When Sr$_{6}$Mn$_{5}$O$_{15}$ (space group R32, no. 155) (for T = 300 K) is calculated with r2SCAN+U, the lattice thermal conductivity along the a axis within a single 100 nm grain is 1.2 W/m-K, the b-axis lattice thermal conductivity of a single 100 nm grain is 1.2 W/m-K and the intragranular κ$_{lat}$ along the c axis (grain size 100 nm) is 3.1 W/m-K. We ran r2SCAN+rVV10 on KAlBr$_{4}$ (space group Pnna, no. 52) (for T = 300 K) and found that its lattice thermal conductivity along the a axis within a single 100 nm grain is 0.37 W/m-K, its b-axis lattice thermal conductivity of a single 100 nm grain is 0.39 W/m-K and its intragranular κ$_{lat}$ along the c axis (grain size 100 nm) is 0.26 W/m-K.